[r²SCAN] SmTaN₂ (P6₃/mmc): minimum principal-axis plasma energy ħω_p,min = 1.86 eV, ratio of the second-largest to the largest principal plasma energy = 0.78, α_sol (flat surface) = 50 %, luminous transmittance in daylight (10 nm film) = 21 %, plasmonic figure of merit −ε′/ε″ at 633 nm = 0.00, reflectivity R(λ = 633 nm) = 50 %
[r2SCAN+rVV10] YZnSn (P6₃/mmc), wavelength: 633, thickness: 10: minimum principal-axis plasma energy ħω_p,min = 1.69 eV, ratio of the second-largest to the largest principal plasma energy = 1, reflectivity R(λ = 633 nm) = 58 %, plasmonic figure of merit −ε′/ε″ at 633 nm = 0.00, perceptual lightness L* = 78, red–green coordinate a* = 4
[r²SCAN] tetragonal Sr₃Ru₂O₇: minimum principal-axis plasma energy ħω_p,min = 0.19 eV, ratio of the second-largest to the largest principal plasma energy = 1, α_sol (flat surface) = 64 %, luminous transmittance in daylight (10 nm film) = 92 %, plasmonic figure of merit −ε′/ε″ at 633 nm = 0.00, reflectivity R(λ = 633 nm) = 7 %
[r²SCAN] TiNbN₂ (P4/mmm): minimum principal-axis plasma energy ħω_p,min = 9.13 eV, ratio of the second-largest to the largest principal plasma energy = 1, α_sol (flat surface) = 14 %, luminous transmittance in daylight (200 nm film) = 0.00 %, plasmonic figure of merit −ε′/ε″ at 555 nm = 3.65, reflectivity R(λ = 555 nm) = 87 %
[PBEsol] Sc3TiN4 (Cmmm), wavelength: 633, thickness: 10: minimum principal-axis plasma energy ħω_p,min = 4.75 eV, ratio of the second-largest to the largest principal plasma energy = 0.99, spectral width of the transparent region above the lowest plasmon frequency = 0.35 eV, reflectivity R(λ = 633 nm) = 24 %, plasmonic figure of merit −ε′/ε″ at 633 nm = 0.00, perceptual lightness L* = 59
[r2SCAN+rVV10] BiPt₂Te₃ (P3̄m1), wavelength: 633, thickness: 10: minimum principal-axis plasma energy ħω_p,min = 3.89 eV, ratio of the second-largest to the largest principal plasma energy = 1, reflectivity R(λ = 633 nm) = 57 %, plasmonic figure of merit −ε′/ε″ at 633 nm = 0.12, perceptual lightness L* = 81, red–green coordinate a* = -1
[r²SCAN] NbS (P6̄m2): minimum principal-axis plasma energy ħω_p,min = 5.50 eV, ratio of the second-largest to the largest principal plasma energy = 0.77, α_sol (flat surface) = 43 %, luminous transmittance in daylight (10 nm film) = 34 %, plasmonic figure of merit −ε′/ε″ at 633 nm = 0.00, reflectivity R(λ = 633 nm) = 31 %